Calculated properties

amorphous InGaZnO_x (In/Ga/Zn molar ratio 2/3/1), Zn atom (bonded to 5 O; 3.49 Å from the defect) at interstitial H (charge -1; as a hydroxyl; nearest metals Ga at 2.6 Å, Ga at 2.6 Å, Ga at 2.8 Å, Ga at 3.4 Å and Zn at 3.4 Å) by LAK on r²SCAN geometries (remark: such values missed their lab check; a learned potential made the glass; it may ionize in a larger cell; metals trap two of the electrons, and in HSE06 such forms are almost never as stable as charge +1) => nuclear quadrupole coupling constant C_Q of ⁶⁷Zn 24.3 MHz
amorphous InGaZnO_x (In/Ga/Zn molar ratio 4/1/1), O atom (of those within 4 Å) whose 1s level changes most at an O vacancy (charge 0) by r²SCAN with a full core hole (remark: such values missed their lab check; a learned potential made the glass; some sites may ionize in a larger cell; some sites aren't minima in HSE06; some sites include a lasting rearrangement of the glass) => shift of the O K-edge absorption onset relative to the same atom without the defect, mean over the 3 sites bonded to 3 In -0.14 eV, O K-edge XAS onset shift vs. the same atom without the defect (mean of the 3 sites with 3 In and 1 Zn nearest neighbors) -0.70 eV, shift of the O K-edge absorption onset relative to the same atom without the defect, mean over the 6 sites bonded to 4 In -0.36 eV, average shift in the center of gravity of the O K-edge absorption spectrum relative to the same atom without the defect (25 sites) -0.10 eV, change in centroid energy of an atom's O K-edge absorption on introducing the defect, lowest of 25 sites -0.36 eV, O K-edge absorption centroid shift relative to the same atom without the defect, maximum over 25 sites 0.31 eV
zinc-blende ZnS in F-43m, interstitial Si by r²SCAN with HSE06 band edges (remark: a lower state may be missing) => ZPL energy for hole capture by the 0 charge state 1.80 eV, E_rel (h⁺ capture at q = 0) 0.79 eV, emission linewidth at 300 K for hole capture by the 0 charge state 0.49 eV
diamond (carbon), Al_C–B_C, charge -1, spin 1/2, about C3v symmetry, nucleus: C with 3 C at 1.50 to 1.51 Å and 1 Al at 1.78 Å, 2.98 Å from the atom with the most spin, mean of 3 alike by HSE06 => smallest-magnitude principal component of the carbon-13 HFC tensor 6.63 MHz, middle principal component of the carbon-13 HFC tensor (ordered by magnitude) 6.64 MHz, largest-magnitude principal component of the carbon-13 HFC tensor 15.9 MHz, core-polarization contribution to the ¹³C isotropic hyperfine coupling constant -2.66 MHz
hydroxylated β-Ga₂O₃(010) surface with 5.8 terminal and 5.8 bridging OH groups per nm², O atom (in C4H10GaO3; bonded to H and O; donating an H bond to O) of the adsorbed product of the step O-GaEt2* + O3 → O-GaEt(CH2CH2-OOOH)* (earlier: GaEt3 binds at O-H and loses Et as C2H6), coverage 0.73 × 10¹⁴ cm⁻² by PBEsol ΔSCF on r²SCAN+rVV10 geometries (remark: not checked against measurements; the product may have lower forms; less sure, as electrons probably drifted into a level that the hole pulls down) => O 1s BE shift (reference: O attached to O in O₃ vapor) -3.47 eV
Ta2N in P-31m, P trapped at a vacancy of N, the lowest of the inequivalent N sites, P next to 6 Ta, including the vacancy's formation, P taken from PH3 with release of H2, removed N referred to the pure element by r²SCAN+rVV10 on rescaled r²SCAN geometries (remark: not checked against measurements) => solution energy without ZPE correction 3.33 eV, ΔE_sol (with r2SCAN ZPE correction) 3.18 eV
interstitial B at the coincidence interface of Si-terminated CoSi2(111) with N-terminated wurtzite AlN(000-1), one solute atom per 1.10 nm², matched at 9:13 surface cells, rotated by 13.9°, AlN strained by 0.7% and 0.7% by r2SCAN (remark: not checked against measurements; an idealized interface, with no sites tried inside the AlN; it's nearly two separate defects in one place; may depend strongly on the coverage; on the faces it's nearly two separate defects; the conductor would break within itself first) => free-surface segregation energy from its most stable form, which pushes one Co off its site into an interstice, in bulk CoSi2 (negative if bound) (solute on the CoSi2 fracture surface) -1.02 eV
wurtzite aluminium nitride in P6₃mc, Ca_Al–V_N, charge +1, spin 1/2, about Cs symmetry, nucleus: Al with 3 N at 1.82 to 1.84 Å, 3.75 Å from the atom with the most spin by HSE06 (remark: the isotropic part lacks core polarization) => isotropic hyperfine parameter a for ²⁷Al -6.99 MHz, axial part b of the aluminum-27 hyperfine interaction (A∥ = A_iso + 2b) 2.27 MHz
amorphous In-Ga-Zn oxide (In:Ga:Zn = 2:1:2), In atom (bonded to 5 O; 2.73 Å from the defect) at interstitial H (charge +1; as a hydroxyl; nearest metals In at 2.5 Å, In at 2.5 Å, In at 2.7 Å, Zn at 3.0 Å and In at 3.3 Å) by HSE06 on r²SCAN geometries (remark: such values missed their lab check, which had only other elements; a learned potential made the glass) => ¹¹⁵In C_Q 205 MHz
wurtzite zinc monoxide in P6₃mc, Feᵢ defect, charge state +2, 4 unpaired electrons, free-carrier scattering neglected, defect concentration 1 × 10²⁰ cm⁻³ by HSE06 (partly with r²SCAN force constants) + T-matrix and Boltzmann transport (remark: the same calculation in r2SCAN missed its lab check on dopants that give free carriers; the defect's scattering is probably a little low; leaves out scattering by the defect's spin or reorientation; the longest shear waves are probably too slow) => avg. phonon-defect relaxation rate 1/τ_def (f = 0.5 THz) 0.075 ns⁻¹, avg. phonon-defect relaxation rate 1/τ_def (f = 1 THz) 1.9 ns⁻¹
gaseous CrCp(NH2), name: amido(cyclopentadienyl)chromium by B2GP-PLYP-D3(BJ)//ωB97X-D3(BJ) (remark: not checked against measurements) => adiabatic ionization energy (AIE) 6.47 eV, adiabatic electron affinity (EA_a) 0.32 eV, vertical detachment energy of the anion 1.15 eV
wurtzite gallium mononitride, Mg_Ga–Mn_Ga, charge -1, spin 2, about Cs symmetry, nucleus: Ga with 4 N at 1.95 to 1.96 Å, 3.17 Å from the atom with the most spin, mean of 2 alike by HSE06 (remark: the isotropic part lacks core polarization) => isotropic hf interaction constant a of ⁶⁹Ga 8.76 MHz, dipolar hyperfine coupling T(⁶⁹Ga) (A∥ = A_iso + 2T) 0.66 MHz
Co(CO)4 adsorbed on Si-terminated CoSi2(111) precovered with 5.4 Co per nm², 1.12 nm² cell by RPBE//rev-vdW-DF2 (remark: the same calculation in rev-vdW-DF2 missed its lab check on clean surfaces; an adsorbed state may be short-lived; it may split as it lands) => E_ads (negative if bound) -1.76 eV, shift in adsorption energy vs. the clean surface (positive if weaker) -1.18 eV
O vacancy with added F near the interface of monoclinic HfO₂(001) on amorphous SiO₂, 0.7 Å from interface 1 in m-HfO₂ by HSE06 (remark: one site in one model; not checked against measurements) => passivation reaction energy (negative if exothermic) exchanging atoms with F2 molecules (Fermi level at mid-gap of monoclinic HfO2) -4.93 eV, passivation reaction energy (negative if exothermic) from HF, releasing 1/2 H2 (Fermi level at mid-gap of monoclinic HfO2) -2.02 eV
sapphire (aluminium oxide), Mo_Al defect, overall spin moment 2 μB when the defect charge is -1, 1 μB when it is -2 by HSE06 (remark: such values missed their lab check) => E(q = -1, R_eq of q = -2) − E(q = -1, R_eq of q = -1) 1.21 eV, S_HR in charge state -1, from the geometry of charge state -2 19, effective harmonic phonon energy of the q = -1 potential energy curve in the -1/-2 configuration coordinate diagram 54 meV, E(q = -2, R_eq of q = -1) − E(q = -2, R_eq of q = -2) 1.12 eV, S_HR in charge state -2, from the geometry of charge state -1 18, effective harmonic phonon energy of the q = -2 potential energy curve in the -1/-2 configuration coordinate diagram 52 meV
reaction N2* → 2 N* on Si-terminated tetragonal WSi2(112) precovered with 14.5 Si per nm², 1.24 nm² surface supercell by rev-vdW-DF2 (remark: this method missed its lab check on clean surfaces' barriers; the barrier may be far too high, as the path may not begin at the reactant's lowest pose; the search may have missed a lower arrangement of the layer) => reverse reaction barrier with respect to separately adsorbed products 4.13 eV, saddle-point energy with respect to the gaseous reactant 0.68 eV, E_TS(covered) − E_TS(clean), both relative to the gas phase -0.22 eV
amorphous InGaZnO_x (In/Ga/Zn molar ratio 3/2/1), In atom (bonded to 5 O; to 6 O without the defect; 2.36 Å from the defect) at an O vacancy (charge +2; the missing O was bonded to 4 In; nearest metals In at 2.4 Å, In at 2.4 Å, In at 2.6 Å, In at 2.7 Å and Ga at 3.3 Å) by HSE06 on r²SCAN geometries (remark: such values missed their lab check, which had only other elements; a learned potential made the glass; includes a lasting rearrangement of the glass) => ¹¹⁵In C_Q 157 MHz
amorphous InGaZnO_x (In/Ga/Zn molar ratio 2/1/3), Ga atom (with a share of the trapped electrons; neighbours O at 1.87, 1.88 and 1.91 Å; nearest metal In at 2.58 Å; 2.49 Å from the defect) at interstitial H (charge -1; as a hydroxyl; nearest metals Zn at 2.4 Å, Ga at 2.5 Å, Ga at 2.5 Å, Ga at 2.6 Å and Zn at 3.3 Å) by LAK on r²SCAN geometries (remark: such values missed their lab check; a learned potential made the glass; metals trap two of the electrons, and in HSE06 such forms are almost never as stable as charge +1; includes a lasting rearrangement of the glass; the sign means little, as η is near 1) => ⁷¹Ga quadrupole coupling constant (C_Q) -16.4 MHz, asymmetry parameter η of the electric field gradient tensor 0.85
Nb in Im-3m, free-standing 1.17 nm thick (110) film, 5 atomic layers, with 6.4 H atoms/nm² adsorbed in an ordered layer on the top face, 300 K, current along [1-1-1] by RPBE on rescaled r²SCAN geometries (remark: not checked against measurements) => Sharvin conductance per unit width 17.7 G₀/nm, specific ballistic conductance G_b/A 1.16 ×10¹⁵ S/m², specific ballistic conductance (G/A) divided by its bulk value 0.632, conductivity normalised by its bulk value at the same constant τ 0.450, ballistic conductance ratio G/G_clean (same crystallographic direction) 0.860
amorphous In-Ga-O with In:Ga = 1:5, O atom (bonded to 1 In and 2 Ga; 3.97 Å from the defect) at interstitial H (charge +1; as a hydroxyl; nearest metals Ga at 2.4 Å, Ga at 2.6 Å, Ga at 2.9 Å, Ga at 2.9 Å and In at 3.1 Å) by r2SCAN (remark: not checked against measurements; a learned potential made the glass; includes a lasting rearrangement of the glass; without the cell's charged background, about 0.2 eV higher per unit of positive charge; with the core hole its sign may differ) => initial-state O 1s core-level binding energy shift relative to the O average in the defect-free film -0.27 eV, initial-state chemical shift of the O 1s XPS binding energy from the same atom's defect-free value 0.26 eV
NbOI₂-structured NbOI₂ in the monolayer limit, relaxed from an initially polar configuration at a biaxial strain of +1% by r2SCAN (remark: not checked against measurements) => 2-dimensional stress along the metal–oxygen chain axis, positive when tensile 0.83 N/m, σ_2D along the halogen-bridged axis (tensile > 0) 0.73 N/m
the aqueous cleavage of the Si-O bond of Si(OH)3-OB(OH)2 (a cluster model of borosilicate glass) by HF with H3PO4, 3 further explicit waters, etchant at 1 mol/L, its parts already together, an alternative to the lowest path found, associative path by r²SCAN-D4/SMD//B3LYP-D4 (remark: this method missed its lab check) => Gibbs free energy of activation ΔG‡ at 25 °C for the greatest climb from the reactants or any previously reached minimum 51.9 kJ mol⁻¹
HCN(a) → CH(a) + N(a) on the Pt(111) facet by harmonic transition-state theory on RPBE//rev-vdW-DF2 => lg(k_fwd/s⁻¹) at 200 °C -4.4, lg(k_fwd/s⁻¹) at 300 °C -1.5, lg(k_fwd/s⁻¹) at 400 °C 0.6, log10 of the backward rate constant in site⁻¹ s⁻¹ at 300 °C and unit coverages -3.5, log10 γ at 300 °C, γ = reaction probability per gas-surface collision -14.3
Bi atom dissolved interstitially in amorphous Ru₇₀Ta₃₀, relaxed from the largest voids, site-averaged by r2SCAN (remark: a learned potential made the glass) => q_Bader(Bi) at the energy minimum 0.02 e, volume of the Bader basin of Bi at its resting site 19.4 Å³, magnetic moment of Bi at rest 0 μ_B, nearest-neighbor distance of Bi in the relaxed structure 2.64 Å